First-principles data

Calculations on antimony on the niobium sublattice at the γus configuration for (110) slip by 1/2[1-11] in Nb (space group Im-3m) with r2SCAN meta-GGA (remark: not checked against measurements) yield a segregation energy at the site closest to the fault plane (negative = bound) of -0.045 eV and a Δγ per 1% of sites (dilute random solution estimate) of 10.7 mJ/m².
Calculations on the reactant complex of the gas-phase protolysis Pt(acac)2 + N2H4 → Pt(NH2NH)(acac) + Hacac (singlet; Hacac: acetylacetone (enol), acac: acetylacetonate) with PBE0-D3(BJ)//ωB97X-D3(BJ) (remark: not checked against measurements) yield a H − H(separated reactants) at 298 K of -26.1 kJ mol⁻¹.
With ωB97M-V/SMD//B3LYP-D4 with no outer waters, we obtain for the aqueous equilibrium [Ir(H2O)6]³⁺ + NH2OH ⇌ [Ir(NH2OH)(H2O)5]³⁺ + H2O (ligand, in any protonation state: hydroxylamine) (remark: this method missed its lab check; the method's mean absolute error on like measurements is 8.1 log units) a log10 K_assoc at T = 25 °C of 12.2 and a ΔG° of reaction at 25 °C of -69.9 kJ mol⁻¹.
With r2SCAN ΔSCF, we obtain for an In atom (neighbours O at 2.13, 2.19, 2.23, 2.26 and 2.32 Å; H at 1.87 Å; nearest metal In at 3.29 Å; 1.87 Å from the defect) at interstitial H (charge -1; as H on metal; nearest metals In at 1.9 Å, In at 1.9 Å, In at 2.8 Å, Zn at 3.0 Å and Zn at 3.2 Å) in In-Ga-Zn oxide (amorphous, 5:1:6 metal atomic ratio) (remark: not checked against measurements; a learned potential made the glass; usually not the lowest form at this charge; without the cell's charged background, about 0.2 eV higher per unit of positive charge) an In 3d binding energy relative to the average for indium in the defect-free film of 0.16 eV.
With ωB97M-V/SMD//B3LYP-D4, we obtain for the aqueous cleavage of the B-O bond of B(OH)2-OSi(OH)3 (a cluster model of borosilicate glass) by NH2OH (by its O) (3 further explicit waters, etchant at 1 mol/L, associative path) (remark: this method missed its lab check) a largest free energy barrier at 25 °C measured from the reactants or any preceding minimum of 49.6 kJ mol⁻¹, a log10 of the pseudo-first-order Eyring rate constant per bond in s⁻¹ at 25 °C and 1 mol/L etchant of 4.1 and a log10 of the dilute-limit bimolecular TST rate constant per bond in M⁻¹ s⁻¹ at 25 °C of 4.1.
Calculations on an O atom (neighbours Zn at 1.97 Å (which has 4 O), Zn at 1.98 Å (4 O), In at 2.09 Å (5 O), Zn at 2.27 Å (4 O); 2.37 Å from the defect) at an O vacancy (charge 0; the missing O was bonded to 1 In and 3 Zn; nearest metals Zn at 1.7 Å, Zn at 1.9 Å, In at 2.0 Å, Zn at 2.5 Å and Ga at 3.5 Å) in amorphous InGaZnO4 with LAK on r2SCAN geometries (remark: such values missed their lab check; a learned potential made the glass; it may ionize in a larger cell) yield a ¹⁷O quadrupolar coupling constant C_Q of -1.92 MHz and a ηQ of 0.66.
With HSE06-D3(BJ)//r2SCAN+rVV10, we obtain for the etch step (*O)3SiBr + HCl(g) → (*O)3SiCl + HBr(g) (HCl replacing Br) on single-silanol-terminated (101) surface of α-cristobalite SiO2 with a hydroxyl density of 4.9 nm⁻² (1.63 nm² cell) a computed thin-slab bandgap (before the etch step, surface states included) of 7.19 eV, an energy of the highest occupied state of the initial slab, referenced to vacuum of -8.63 eV, a slab LUMO energy vs. vacuum before the reaction step of -1.44 eV, a computed HOMO–LUMO gap of the thin slab at the transition state, including surface states of 5.56 eV, a computed thin-slab band gap including surface states after the reaction step and removal of any gaseous product of 7.70 eV and a highest occupied orbital energy ε_HOMO of the slab relative to E_vac (post-step, any volatile product removed) of -9.12 eV.
Calculations on a layer of atomic H on the Rh(111) surface (10.6 H atoms/nm²) with rev-vdW-DF2 (remark: this method missed its lab check on pure metals) yield a mean adsorption energy per H atom (H taken from gaseous ½ H2, negative if exothermic) of -0.50 eV.
Calculations on the Tc + Cd system (two neutral atoms in free space) (lowest electronic state found, the interaction energy over the bare nuclei's repulsion) with scalar-relativistic r2SCAN (remark: not checked against measurements) yield a Coulomb screening factor for atoms 0.8 Å apart of 0.0155, a Coulomb screening factor for atoms 0.9 Å apart of 0.0105 and a Coulomb screening factor for atoms 1 Å apart of 0.00736.
With LAK on r2SCAN geometries, we obtain for an In atom (bonded to 6 O; 2.82 Å from the defect) at interstitial H (charge -1; as a hydroxyl; nearest metals In at 2.6 Å, In at 2.8 Å, Ga at 2.9 Å, Ga at 3.0 Å and Ga at 3.4 Å) in amorphous oxide of In and Ga in the atomic ratio 1:2 (remark: such values missed their lab check, which had only other elements; a learned potential made the glass; metals trap two of the electrons, and in HSE06 such forms are almost never as stable as charge +1) a nuclear quadrupole interaction constant C_Q(¹¹⁵In) of 165 MHz.
With harmonic transition-state theory on r2SCAN+rVV10//rev-vdW-DF2, we obtain for Ir(cyclo[CH2CH2CHCHCH2CHCHCH])* dissociation on Al/Ir-terminated IrAl(110) (yielding Ir* + cyclo[CH2CH2CHCHCH2CHCHCH]*) (remark: the same calculation in rev-vdW-DF2 missed its lab check on barriers) a log10(k1/s⁻¹), forward step, T = 200 °C of -13.8, a log10(k1/s⁻¹), forward step, T = 300 °C of -9.0, a log10(k1/s⁻¹), forward step, T = 400 °C of -5.6 and a log10 of the reverse rate coefficient in s⁻¹ per surface site at 300 °C, for unit coverages of the reacting species of 1.4.
With r2SCAN meta-GGA, we obtain for HfO2 in the polar orthorhombic Pca2_1 structure with Al replacing 12.5% and Ti replacing 6.25% of the cations, charge-balanced by vacancies on 3.12% of the O sites (stress-free, one quasi-random Hf26Al4Ti2O62 cell, single domain, axis 1 the long one and 3 along the polarization as counted from fluorite) (remark: not checked against measurements; the polar phase is strongly distorted) a d33,f (clamped film, along c) of -5.84 pm/V.
With r2SCAN ΔSCF on HSE06 geometries, we obtain for an In atom (bonded to 6 O at 2.13 to 2.22 Å; 6.2 Å into the bixbyite In2O3 from the interface) in a stack of a-Al2O3/bixbyite In2O3(001) (remark: atoms' shifts narrowly missed their lab check; one small model of the interface) a core-level In 3d binding-energy shift (relative to the mean line inside the bixbyite In2O3) of 0.00 eV.
Calculations on atomic Cl adsorbed on Si-terminated C54-TiSi2(111) with RPBE//rev-vdW-DF2 (remark: the same calculation in rev-vdW-DF2 missed its lab check on binding energies) yield a harmonic Gibbs free energy of adsorption at 10 Pa and 200 °C of -1.89 eV, a harmonic Gibbs free energy of adsorption at 10 Pa and 300 °C of -1.69 eV and a harmonic Gibbs free energy of adsorption at 10 Pa and 400 °C of -1.49 eV.
With ωB97M-V//PBE0-D3(BJ), we obtain for the gas-phase reaction SiMe3 → SiMe2 + Me a bond strength as the dissociation enthalpy at T = 298 K of 256.9 kJ mol⁻¹, a ΔGr at 298 K and 1 bar of 209 kJ mol⁻¹, a ΔGr at 500 K and 1 bar of 177 kJ mol⁻¹ and a ΔGr at 700 K and 1 bar of 145 kJ mol⁻¹.
With r2SCAN-D4//ωB97X-D3(BJ), we obtain for the gas-phase dissociation IrCp(NH3) → IrCp + NH3 (remark: not checked against measurements) a bond strength (BDE, 0 K) of 1.61 eV.
Calculations on *CH2C + *O → *CHC + *OH on Ni(111) with rev-vdW-DF2 (remark: not checked against measurements) yield an energy change of the surface reaction, each species adsorbed on its own of 0.19 eV.
Calculations on a C atom (in CO; bonded to O, and to Si and Ge of the surface) of reacted CO (inserted into a surface Ge-Si bond) on dimerized (100) surface of Si0.5Ge0.5 with (2×1) periodicity and one hydrogen atom adsorbed on each dimer atom (coverage 0.82 per nm²) with r2SCAN ΔSCF on r2SCAN+rVV10 geometries (remark: one random arrangement of the alloy; other products may be lower; less sure, as electrons probably drifted into a level that the hole pulls down) yield a C 1s BE (vs. E_vac of the adsorbate-free surface, one-point calibration to experiment) of 290.21 eV.
With PBE0-D3(BJ)//ωB97X-D3(BJ), we obtain for the gas-phase dissociation n-C5H12 → CH3CH2CH2CH2CH2 + H (parent molecule: pentane) (remark: not checked against measurements) a bond strength (BDE, 0 K) of 4.15 eV.
Calculations on the reaction N-H* + RuCpEt(CO)2 → N-Ru(C5H5)(CO)2* + C2H6 (RuCpEt(CO)2 = dicarbonyl(cyclopentadienyl)(ethyl)ruthenium) on amorphous Si3N4 with 4.3×10¹⁴ cm⁻² NH2 and 4.3×10¹⁴ cm⁻² NH (1.16 nm² cell, gas at 10 Pa) with transition-state theory on ωB97M-V//r2SCAN+rVV10 (remark: r2SCAN+rVV10 missed its lab check on sticking probabilities; its edge-sharing tetrahedra may be unusually reactive; one patch of a glass that a learned potential made; the slab has a lower form; with estimated vibrations) yield a log k (base 10, k in s⁻¹) for the surface reaction from the adsorbed state at 250 °C of -13.7.
With r2SCAN meta-GGA, we obtain for a Na substitutional on Zr in polar orthorhombic ZrO2 (remark: the spin is unsure) a no. of unpaired e⁻ (charge 0) of 1, a no. of unpaired e⁻ (charge -1) of 0.0, a no. of unpaired e⁻ (charge -3) of 0.0 and a Na local moment for q = 0 (PAW sphere) of 0.00 Bohr magnetons.
With optB88-vdW//rev-vdW-DF2, we obtain for the reaction HfCl4* + Si* → HfCl3* + SiCl* on Si-terminated HfSi(210) (axes b < c < a) (remark: this method puts whole depositions too far uphill) an energy change of the surface reaction, each species adsorbed on its own of 0.49 eV.
Calculations on the gas-phase ion-pair formation e⁻ + SnMe3I → SnMe2I⁺ + CH3⁻ + e⁻ with r2SCAN-D4//ωB97X-D3(BJ) (remark: not checked against measurements) yield a 0 K thermochemical threshold energy of 9.59 eV.
With DD-r2SCAN, we obtain for the Al–Ni complex (Al_Si–Ni_i) in diamond cubic Si (space group Fd-3m) (in its lowest form at each charge) an acceptor ionization energy (0/1-) of 0.62 eV, a pressure coefficient of the (0/-1) transition level relative to the valence band maximum of -12 meV/GPa and a ∂(E_CBM − ε(0/-1))/∂P of -5 meV/GPa.
With transition-state theory with Eckart tunneling on ωB97M-V//ωB97X-D3(BJ), we obtain for the gas-phase reaction HfCp2Cl2 + SiH3OH → Hf(OSiH3)Cp2Cl + HCl (second reactant: a molecular model of a lone silanol, in its smallest model; surface modeled: silica) (remark: not checked against measurements) a log₁₀ reaction probability per collision (100 °C, high-pressure limit) of -6.7, a log₁₀ reaction probability per collision (200 °C, high-pressure limit) of -6.5, a log₁₀ reaction probability per collision (300 °C, high-pressure limit) of -6.4 and a log₁₀ reaction probability per collision (400 °C, high-pressure limit) of -6.3.
With rev-vdW-DF2, we obtain for the surface reaction CCCCC_ads → CCC_ads + C2_ads over Mo(110) (remark: not checked against measurements) an energy change of the surface reaction, each species adsorbed on its own of -0.85 eV.
Calculations on interstitial P in zinc-blende GaAs (space group F-43m) (charge +1, no free-carrier scattering, 1e20 defects/cm³) with PBEsol (partly with r2SCAN force constants) + T-matrix and Boltzmann transport (remark: the same calculation in r2SCAN missed its lab check on dopants that give free carriers; the defect's scattering is probably a little low; from a small supercell, whose images affect the defect strongly) yield a mean phonon-defect scattering rate at 0.5 THz (force-constant perturbation only) of 0.75 ns⁻¹, a mean phonon-defect scattering rate at 1 THz (force-constant perturbation only) of 55 ns⁻¹, a mean phonon-defect scattering rate at 1.5 THz (force-constant perturbation only) of 65 ns⁻¹, a mean phonon-defect scattering rate at 2 THz (force-constant perturbation only) of 77 ns⁻¹, a mean phonon-defect scattering rate at 3 THz (force-constant perturbation only) of 68 ns⁻¹ and a mean phonon-defect scattering rate at 4 THz (force-constant perturbation only) of 86 ns⁻¹.
With HISS, we obtain for an O vacancy with added 2 F near the interface of Al2O3 on GaN(0001) (0.8 Å into the amorphous Al2O3 from interface 1, the Ga face, (0001), of GaN against Al2O3) (remark: one site in one model; shallow levels aren't counted) a defect charge q stable over the whole GaN bandgap of 0.00 e.
With HSE06 on r2SCAN+rVV10 geometries, we obtain for Mo-substituted orthorhombic Pca2_1 HfO2 (Mo on 12.5% of cation sites) compensated by vacancies on 6.25% of cation sites (stress-free, one quasi-random Hf26Mo4O64 cell, uniform polarization reversal with oxygen crossing the cation planes, through Pbcm) (remark: not checked against measurements) a barrier height for polarization switching of 156.1 meV per formula unit.
With rev-vdW-DF2, we obtain for NH2 adsorbed on Ru(0001) precovered with 2.0 CH2CHCHCH2 per nm² (1.02 nm² cell) (remark: this method missed its lab check on clean surfaces) a formation energy ΔEf with respect to gaseous NH3 and H2 of -0.60 eV and a weakening of adsorption relative to the clean surface (positive if weaker) of 0.15 eV.
With r2SCAN meta-GGA, we obtain for Ge (space group Fd-3m) (in tension along [210], other stresses relaxed) a transverse strain ε_[001] under an applied tensile strain of 1% of -0.3 %, a transverse strain ε_[001] under an applied tensile strain of 2.5% of -0.8 %, a transverse strain ε_[001] under an applied tensile strain of 5% of -1.5 %, a transverse strain ε_[001] under an applied tensile strain of 7.5% of -2.3 %, a transverse strain ε_[001] under an applied tensile strain of 10% of -3.2 % and a transverse strain ε_[001] under an applied tensile strain of 12.5% of -3.9 %.
With HSE06 on r2SCAN geometries, we obtain for an O atom (bonded to 2 Ga and 1 Zn; 3.08 Å from the defect) at interstitial H (charge -1; as H on metal; nearest metals Zn at 1.7 Å, Zn at 2.0 Å, Zn at 2.2 Å, Zn at 3.0 Å and Ga at 3.2 Å) in amorphous oxide of Ga and Zn in the atomic ratio 1:5 (remark: such values missed their lab check; a learned potential made the glass; usually not the lowest form at this charge) a ¹⁷O quadrupolar coupling constant C_Q of 5.58 MHz.